{"formula": "zirconium titanium nickel telluride ZrTiNi4Te6", "sg": "Pm", "xc": "r2SCAN+D3(BJ)", "Ti–neighbour distance averaged over the 10 closest atoms [Å]": 2.798, "Zr–neighbour distance averaged over the 10 closest atoms [Å]": 2.872}